Computed values

## HgxMg1−xSe (x = 0.5625)/CdxMg1−xSe (x = 0.9375) interface on a (001) CdSe substrate
HSE06 + SOC results
conduction-band edge of Cd0.9375Mg0.0625Se above that of Hg0.5625Mg0.4375Se: 0.278 eV
valence-band edge of Hg0.5625Mg0.4375Se above that of Cd0.9375Mg0.0625Se: 0.090 eV
calculated bandgap of Hg0.5625Mg0.4375Se: 1.128 eV
calculated bandgap of Cd0.9375Mg0.0625Se: 1.496 eV

## CrB(111) [Cmcm]/KCuO2(010) [Cmcm]
r2SCAN+rVV10 results
remark: this method failed a lab check: work of separation
W_sep: 0.29 J m⁻²

## PtGe2/BP(001) stack
DFT-r2SCAN results
interfacial energy: 1.08 J m⁻²

## Fm-3m Ac(100) on F-43m InAs(100)
r2SCAN+rVV10 results
minimum interfacial distance: 3.06 angstrom

## ReSi on Si(111), with segregated Ca
DFT-r2SCAN results
interfacial energy: 0.59 J m⁻²

## I4mm BaSrTi2O6(100) [perovskite (110)] on F-43m SiGe(110)
r2SCAN+rVV10 results
W_sep: 1.44 J m⁻²
minimum interfacial distance: 1.68 angstrom
interface dipole: -1.29 eV

## ZrTe(10-10) [P-6m2]/La2BiO2(101) [I4/mmm]
r2SCAN+rVV10 results
W_sep: 0.75 J m⁻²
minimum interfacial distance: 3.24 angstrom
work function of ZrTe minus that of La2BiO2: 2.80 eV

## Ba2CaWO6(001) [I4/m]/Pb2ZrTiO6(110) [I4mm] [perovskite (100)] heterointerface
r2SCAN+rVV10 with HSE06 band edges results
valence-band edge of Ba2CaWO6 above that of Pb2ZrTiO6: -1.12 eV

## MoNi3/O-terminated diamond(111) stack
r2SCAN with HSE06 band edges results
remark: this method failed its lab check
Schottky barrier Φ_n: 3.52 eV
Schottky barrier Φ_p: 1.77 eV

## MgSiN2(010) [Pna21]/AlN(11-20) [P63mc]
r2SCAN+rVV10 results
W_sep: 4.80 J m⁻²
minimum interfacial distance: 1.79 angstrom
interface dipole: -0.42 eV

## 4H-SiC–Hf0.7Al0.3O1.85 interface
dielectric-dependent PBE0 results
remark: a learned potential made the glass
calculated band-gap energy of the gate insulator: 6.378 eV

## HfMo–ZrO2 interface
r2SCAN with HSE06 band edges results
remark: a learned potential made the glass; doubtful
Schottky barrier Φ_p: 4.171 eV

## Ir3Ta on amorphous ZrO2
DFT-r2SCAN results
remark: a learned potential made the glass; this method failed a lab check: effective work function on HfO₂
effective work function: 4.509 eV

## Ni3Ge(100) [Pm-3m]/ZnO(10-10) [P63mc]
r2SCAN+rVV10 results
minimum interfacial distance: 1.90 angstrom
interface dipole: 0.21 eV

## P63/m Ti3Se4(10-10) on Fm-3m PbSe(110)
r2SCAN+rVV10 results
remark: this method failed a lab check: work of separation
W_sep: 0.95 J m⁻²

## CdSe(0001)A [P63mc]/BaMg2P2(0001) [P-3m1]
r2SCAN+rVV10 results
W_sep: 1.12 J m⁻²
minimum interfacial distance: 2.65 angstrom
interface dipole: 0.90 eV

## NbGe2/AlGaN2(0001) stack
r2SCAN with HSE06 band edges results
remark: this method failed its lab check
Schottky barrier Φ_n: 2.00 eV
Schottky barrier Φ_p: 2.19 eV

## P42/mnm FeF2(101) on P42/mnm MgF2(101)
r2SCAN+rVV10 results
W_sep: 1.72 J m⁻²
minimum interfacial distance: 1.99 angstrom
interface dipole: 0.07 eV

## Mo(110) on ThO2(111) (fluorite structure)
r2SCAN+rVV10 results
remark: this method failed a lab check: a work of adhesion's change between two substrates
W_sep: 1.55 J m⁻²
work of adhesion W_ad (at most 2γ_metal): 1.55 J m⁻²
contact angle θ: 123 deg

## TiSe2(0001) [P-3m1]/MoB2(01-12) [R-3m]
r2SCAN+rVV10 results
W_sep: 1.39 J m⁻²
minimum interfacial distance: 2.48 angstrom
work function of TiSe2 minus that of MoB2: 1.23 eV

## TaC(100) [Fm-3m]/AgCu2PS4(110) [Pmn21]
r2SCAN+rVV10 results
minimum interfacial distance: 2.59 angstrom
interface dipole: -0.01 eV

## Nb/AlGaAs2(110) stack
r2SCAN with HSE06 band edges results
remark: this method failed a lab check: a barrier's change between two contacts on one III–V crystal; this method failed a lab check: a barrier's change between two nitrides or other such compounds on Si or Ge
Schottky barrier Φ_n: 0.64 eV
Schottky barrier Φ_p: 1.10 eV

## GaN–B0.7Ge0.3O1.65 interface
dielectric-dependent PBE0 results
remark: a learned potential made the glass
calculated band-gap energy of the gate insulator: 8.884 eV

## ZnS0.25Se0.0625Te0.6875/HgxCd1−xS (x = 0.6875) interface on a (110) InP substrate
HSE06 + SOC results
conduction-band edge of Hg0.6875Cd0.3125S above that of ZnS0.25Se0.0625Te0.6875: -1.503 eV
valence-band edge of ZnS0.25Se0.0625Te0.6875 above that of Hg0.6875Cd0.3125S: 0.493 eV
calculated bandgap of ZnS0.25Se0.0625Te0.6875: 1.823 eV
calculated bandgap of Hg0.6875Cd0.3125S: 0.813 eV